## ZrFe6Sn6 (space group P6/mmm)
r2SCAN+rVV10 results
largest atomic moment: 2.69 μB
magnetisation: 0.00 T
size of the spin polarisation at Fermi level: 0.0 %
lead of parallel spins over the best other order: -9 meV per magnetic atom

## CrIr3 (space group Pm-3m, cubic)
PBE results
density: 18.74 g/cm³
energy above competing phases: -109 meV/atom
cohesive energy: 6.76 eV/atom
states at Fermi level: 0.76 per eV per atom

## Bi2CoFeO6 (space group P1, triclinic)
r2SCAN+U results
spin polarisation of a current along its best direction: 0.0 %
largest altermagnetic splitting: 0.00 eV
mean altermagnetic splitting: 0.000 eV

## 1T-VSeS (space group P3m1)
r2SCAN+rVV10 results
shear modulus: 23 GPa
Young's modulus: 58 GPa

## Co2InZr (space group Fm-3m, cubic)
PBE results
formation energy: -0.27 eV/atom

## FKO2Tc (space group P4/mmm, tetragonal)
r2SCAN+rVV10 results
calculated band gap: 0.00 eV

## C2O6SrZn (space group R-3, rhombohedral)
r2SCAN results
net magnetic moment: 0.00 μB/atom

## MnNb2S4 (space group Pc, monoclinic), double counting: following, kelvin: 600
PBEsol+DMFT at 600 K, paramagnetic results
paramagnet's gap by DMFT: 0.7 eV
paramagnet's largest lasting local moment along one axis by DMFT: 4.7 μB
largest instantaneous local moment along one axis by DMFT: 4.71 μB